## Rb2N3I (P4/mbm), (1 0 0) face, 9.3 Å slab
DFT-PBEsol results
ionization potential: 5.31 eV

## CsTl2NbTe4 (cesium thallium niobium telluride) (I-42m), (0 0 1) face, 9.0 Å slab
DFT-PBEsol results
ionization potential: 5.21 eV

## ordered In0.5Ga0.5As0.25Sb0.75 (P3m1), (11-20) face, 11.0 Å slab
DFT-PBEsol results
ionization potential: 4.70 eV

## Sr2HfPbO6 (strontium hafnium lead oxide) (P21/c), (0 1 0) face, 8.8 Å slab
HISS results
ionization potential: 7.56 eV